First-principles data

Task: estimate the r²SCAN result for 211 MAX phase Zr₂CAl.
Answer: elastic stiffness constant C33 239.4 GPa, elastic stiffness constant C44 96.19 GPa, polycrystalline Poisson's ratio ν (Hill average) 0.199, longitudinal acoustic velocity (polycrystalline average) 7.046 km s⁻¹, polycrystalline shear wave velocity 4.319 km s⁻¹ and Debye temperature from elastic constants 547.8 K

Task: estimate the GGA-PBEsol result for tetragonal HfTi₂SrO₆ (P4/mmm).
Answer: elastic stiffness constant C33 386.9 GPa and elastic stiffness constant C44 36.41 GPa

Task: estimate the GGA-PBEsol result for tetragonal SnPdAg (I4/mmm).
Answer: elastic stiffness constant C33 151.0 GPa, elastic stiffness constant C44 38.06 GPa, polycrystalline Poisson's ratio ν (Hill average) 0.373, longitudinal acoustic velocity (polycrystalline average) 4.033 km s⁻¹, polycrystalline shear wave velocity 1.812 km s⁻¹ and Debye temperature from elastic constants 231.4 K

Task: estimate the GGA-PBE result for 2H-ScCuO₂.
Answer: elastic stiffness constant C33 358.0 GPa, elastic stiffness constant C44 21.00 GPa, polycrystalline Poisson's ratio ν (Hill average) 0.346, longitudinal acoustic velocity (polycrystalline average) 6.651 km s⁻¹, polycrystalline shear wave velocity 3.228 km s⁻¹ and Debye temperature from elastic constants 459.1 K